Within HISS, ZrRu2Sn in Fm-3m (+0.5% biaxial strain in the (001) plane) (remark: doubtful) is found to have a calculated electronic band gap of 0.76 eV.
Within HSE06, FeAl2 in Fmmm is found to have a density of states within about 0.4 eV of the Fermi energy of 0.232 states/eV per atom and a largest single-site spin moment (m_max) of 2.566 μ_B.
Within BEEF-vdW, TiLi2 in P6/mmm is found to have a C13 of 17.97 GPa, a C33 of 89.49 GPa, a C44 of 13.46 GPa, a νH of 0.297, a vL (polycrystal) of 5.410 km s⁻¹ and a transverse acoustic velocity vT in polycrystalline form of 2.910 km s⁻¹.
Within MGGAC, Sr4SbBiO in I4mm is found to have a calculated smallest direct gap of 1.823 eV.